DFT (r2SCAN) predicts that a (101̄0)-oriented surface of MnGe (space group P6/mmm) (7.2 Å film) has a density of states N(E) averaged over approximately EF ± 0.2 eV of 0.527 states/eV per atom, a spin polarisation in the vicinity of the Fermi level of -8.06 % and a largest on-site spin moment of 3.121 μ_B. DFT (PBEsol) gives a (100)-oriented surface of AlTi₃ (space group Pmmn) (9.2 Å film) a density of states N(E) averaged over approximately EF ± 0.2 eV of 1.295 states/eV per atom. HISS gives a (100) thin film of Ni₂Hf₂Mg (about 7 Å thick (on the ordered crystal's own axes)) a density of states N(E) averaged over approximately EF ± 0.2 eV of 0.478 states/eV per atom. DFT (PBEsol) gives the (100) surface of Ti4CrGa3 (space group I4/mmm) (10.7 Å film) a density of states N(E) averaged over approximately EF ± 0.2 eV of 0.812 states/eV per atom. TASK predicts that a (101)-oriented surface of WGe₂ (space group I4/mmm) (6.1 Å film) has a density of states N(E) averaged over approximately EF ± 0.2 eV of 0.605 states/eV per atom. optB88-vdW gives a (100) film of AgCu4Al2 (about 8 Å thick (on the ordered crystal's own axes)) a density of states N(E) averaged over approximately EF ± 0.2 eV of 0.325 states/eV per atom. AM05 predicts that a (100)-oriented surface of ZnNiPt₂ (space group I4/mmm) (3.9 Å film) has a density of states N(E) averaged over approximately EF ± 0.2 eV of 1.220 states/eV per atom, a spin polarisation in the vicinity of the Fermi level of -35.11 % and a largest on-site spin moment of 0.373 μ_B. hybrid DFT (HSE06) predicts that a (001)-oriented surface of Mo₂WNb₃ (space group Imma) (6.8 Å film) has a density of states N(E) averaged over approximately EF ± 0.2 eV of 0.809 states/eV per atom. DFT (PBEsol) predicts that a (101̄0)-oriented surface of Rh₃Y₂Mg (space group P3̄m1) (4.0 Å film) (remark: doubtful) has a density of states N(E) averaged over approximately EF ± 0.2 eV of 0.552 states/eV per atom. r2SCAN+rVV10 predicts that the (11-20) surface of Ba2YS3 (space group P-3m1) (12.5 Å film) has a density of states N(E) averaged over approximately EF ± 0.2 eV of 0.423 states/eV per atom. optPBE-vdW predicts that a (112̄0)-oriented surface of WC-type RuB (9.9 Å film) has a density of states N(E) averaged over approximately EF ± 0.2 eV of 0.505 states/eV per atom. r2SCAN+D3(BJ) predicts that a two-dimensional structure of MoTiSe₄ (space group C2/m) (1 layer) has a density of states N(E) averaged over approximately EF ± 0.2 eV of 0.542 states/eV per atom.